Calculated properties

DFT-LDA run on hexagonal AlB5N6 [P-62m], [1-100] axis strained uniaxially by +1.5% finished: harmonic average of the effective mass of holes over crystal directions = 0.870 m0, strain-induced change in total energy = 4.334 meV atom⁻¹, uniaxial stress σ (positive in tension) = 9.890 GPa
PBE+U run on tetragonal Sr3SnTi2O9 [P4/mmm] (remark: doubtful) finished: harmonic average of the effective mass of holes over crystal directions = 1.176 m0
DFT-LDA run on orthorhombic La3NbO7 [Cmcm] finished: harmonic average of the effective mass of holes over crystal directions = 2.058 m0
PBE+D3(BJ) run on CdHgI4 [C2/m] (remark: doubtful) finished: harmonic average of the effective mass of holes over crystal directions = 0.753 m0
AM05 run on cubic ThPdSn [F-43m] (remark: doubtful) finished: harmonic average of the effective mass of holes over crystal directions = 0.290 m0
DFT (PBEsol) run on monoclinic Ga2AlPAs2 [Pm], under biaxial strain of +2% in the (001) plane, other dimensions fixed finished: harmonic average of the effective mass of holes over crystal directions = 0.138 m0, strain-induced change in total energy = 9.877 meV atom⁻¹, half-trace of the in-plane stress tensor (compression negative) = 3.497 GPa
GLLB-SC run on trigonal Zn3S2Te [P3m1] finished: harmonic average of the effective mass of holes over crystal directions = 0.289 m0
DFT (PBEsol) run on TaVMoO8 [Cm], -1.5% biaxial strain in the (100) plane finished: harmonic average of the effective mass of holes over crystal directions = 2.210 m0, strain-induced change in total energy = 5.614 meV atom⁻¹, half-trace of the in-plane stress tensor (compression negative) = -4.375 GPa